Calculated properties

Task: estimate the DFT (PBEsol) result for BeCdSnSiP4 (No. 82).
Answer: volume 20.4 Å³/atom

Q: What does rev-vdW-DF2 give for Li2CdSnBr6 (No. 146)?
A: The volume is 27.7 Å³/atom.

Q: What does SevenNet-l3i5 (machine-learned potential) give for Cs2SeSO5 (No. 1)?
A: The volume is 25.2 Å³/atom.

Q: What does r2SCAN meta-GGA give for Hf2PdSi2 (No. 71)?
A: The volume is 16.5 Å³/atom.

Task: estimate the BEEF-vdW result for Ti2Pd2LiAg (No. 38).
Answer: volume 16.1 Å³/atom

Q: What does DFT (PBEsol) give for Sr2Pd2Au2SiGe3 (No. 5)?
A: The volume is 19.8 Å³/atom.

Q: What does DFT (PBEsol) give for GaAlP2 (No. 115) (+1.5% uniaxial strain along [100])?
A: The volume is 20.4 Å³/atom.

Q: What does MACE-MPA-0 (machine-learned potential) give for LiBiW2O8 (No. 82)?
A: The volume is 13.3 Å³/atom.

Q: What does DFT (PBEsol) give for Hf2TiZr6Ag3 (Cmmm) (+1.5% biaxial strain in the (001) plane)?
A: The volume is 20.4 Å³/atom.

Q: What does r2SCAN meta-GGA give for LaZnSi (No. 194)?
A: The volume is 22.5 Å³/atom.

Task: estimate the rVV10 result for H2HgF4 (No. 12) (at 1.5 GPa).
Answer: volume 11.3 Å³/atom

Q: What does r2SCAN meta-GGA give for In3BP3Sb (Amm2)?
A: The volume is 23.8 Å³/atom.

Task: estimate the r2SCAN meta-GGA result for AuGaO2 (R-3m) (at 5 GPa).
Answer: volume 11.7 Å³/atom

Q: What does HSE06 hybrid DFT give for Ta2CoAl3 (No. 166) (at 2.5 GPa)?
A: The volume is 14.3 Å³/atom.

Task: estimate the GAM result for CaRhSi (P4/nmm).
Answer: volume 19.7 Å³/atom

Task: estimate the HISS result for Sc2Au2CuAg (No. 139).
Answer: volume 17.7 Å³/atom

Q: What does r2SCAN+D3(BJ) give for magnesium silicon arsenide (No. 33)?
A: The volume is 23.1 Å³/atom.

Task: estimate the PET-OMat-S (machine-learned potential) result for In2GaAlN4 (No. 156).
Answer: volume 13.6 Å³/atom

Q: What does SOGGA11 give for Hf4NbMoC6 (No. 12)?
A: The volume is 12.0 Å³/atom.

Task: estimate the SG4 result for Lu2Ni2GeSi (P-6m2).
Answer: volume 16.4 Å³/atom

Q: What does r2SCAN meta-GGA give for Cd2Zn4S3Se3 (P3m1) (+0.5% biaxial strain in the (10-10) plane)?
A: The volume is 23.1 Å³/atom.

Task: estimate the DFT (PBEsol) result for Ca4Cu3AuGa2 (Cm).
Answer: volume 20.6 Å³/atom

Task: estimate the TM result for Ti2GaN (No. 166) (at 10 GPa).
Answer: volume 12.2 Å³/atom

Q: What does vdW-DF3-opt2 give for Ca2CdO3 (Immm)?
A: The volume is 14.4 Å³/atom.